Calculated properties

rhombohedral vanadium(II) oxide [R-3m, no. 166] / hybrid DFT (HSE06) / ΔHf -2.22 eV atom⁻¹ [lab value: VO (face-centred cubic, Fm-3m): formation enthalpy = -431.8 kJ/mol (298 K)]
tetragonal KCu2As [I4_1/amd, no. 141] / r2SCAN+rVV10 / ΔHf -0.11 eV atom⁻¹
Ge3S5 [R-3m] / r2SCAN+rVV10 / ΔHf -0.14 eV atom⁻¹
tetragonal Ge2SiO6 [P-42_1m, no. 113] / DFT (r2SCAN) / ΔHf -2.15 eV atom⁻¹
monoclinic In3NbS6 [Cm, no. 8] / r2SCAN+rVV10 / ΔHf -0.90 eV atom⁻¹
monoclinic CrWF7 [C2/c, no. 15] / r2SCAN+U+rVV10 / ΔHf -2.77 eV atom⁻¹
orthorhombic Hf3Si8 [Pmn2_1, no. 31], no spin / DFT (r2SCAN) / ΔHf -0.31 eV atom⁻¹
hexagonal barium titanium borate [P6_3/m, no. 176] / r2SCAN+rVV10 / ΔHf -3.09 eV atom⁻¹
monoclinic Sc2B3N5 [P2_1, no. 4] / DFT (r2SCAN) / ΔHf -1.63 eV atom⁻¹
orthorhombic indium orthovanadate [Cmcm, no. 63] / DFT (r2SCAN) / ΔHf -2.28 eV atom⁻¹
Ba3SrCu2Se4 [P3] / DFT (r2SCAN) / ΔHf -1.84 eV atom⁻¹
monoclinic Ga8C [C2, no. 5] / DFT (r2SCAN) / ΔHf 0.03 eV atom⁻¹